When the reaction IrF* → Ir* + F* on Ir(111) precovered with 3.9 CO per nm² (1.03 nm² cell) is calculated with optB88-vdW//rev-vdW-DF2 (remark: this method puts whole depositions too far uphill), the reaction energy (each species adsorbed separately) is 1.33 eV.
When CHCCCH* dissociation to CHCCC* + H* at the (110) surface of molybdenum is calculated with RPBE//rev-vdW-DF2 (remark: not checked against measurements), the reaction energy (each species adsorbed separately) is -0.14 eV.
When the reaction Rh(hfac)(CO)2* → Rh(CF3C(O)CC(CF3)O)(CO)2* + H* on Rh(211) (hfac: hexafluoroacetylacetonate) is calculated with optB88-vdW//rev-vdW-DF2 (remark: this method puts whole depositions too far uphill), the reaction energy (each species adsorbed separately) is -0.08 eV.
When the elementary step TaCl4* + * → TaCl3* + Cl* on Al3Ta(110) with Al termination is calculated with optB88-vdW//rev-vdW-DF2 (remark: this method puts whole depositions too far uphill; the program warned about an electronic state), the reaction energy (each species adsorbed separately) is 0.09 eV.
We ran HSE06-D3(BJ)//r²SCAN+rVV10 on the reaction ethanedithiol → C2H5S2* + H* (by S-H scission, opening one of the surface's Si-N bonds; ethanedithiol = 1,2-ethanedithiol) on amorphous Si3N4 with surface densities of 4.3 NH2 and 4.3 NH per nm² (1.16 nm² cell) (remark: not checked against measurements; its edge-sharing tetrahedra may be unusually reactive; one patch of a glass that a learned potential made; the slab has a lower form) and found that its reaction energy (from the separated reactants to the adsorbed products) is -0.83 eV.
We ran optB88-vdW//rev-vdW-DF2 on CCHCH(O)CHCC* dissociation to CCHCH(O)CCC* + H* at the (10-11) surface of ruthenium (remark: not checked against measurements) and found that its reaction energy (each species adsorbed separately) is 0.45 eV.
We ran r²SCAN+rVV10//rev-vdW-DF2 on the reaction SiCH3* + H* → CH4* + Si* on Si-terminated PtSi(011) (axes b < a < c) (remark: not checked against measurements) and found that its reaction energy (each species adsorbed separately) is 0.88 eV.
When the reaction CCCCC* → CCCC* + C* on Si-terminated MnP-type RhSi(011) (axes b < a < c) is calculated with r²SCAN+rVV10//rev-vdW-DF2 (remark: not checked against measurements), the reaction energy (each species adsorbed separately) is 0.91 eV.